Simulation summary

We ran r2SCAN+U on ErNi2ScO5 (P-1) (remark: 4f moments left out) and found that its highest magnetic moment on any atom is 1.67 μB, its saturation magnetization is 0.00 T and its energy by which FM order is favored over the best competing order is -79 meV per magnetic atom.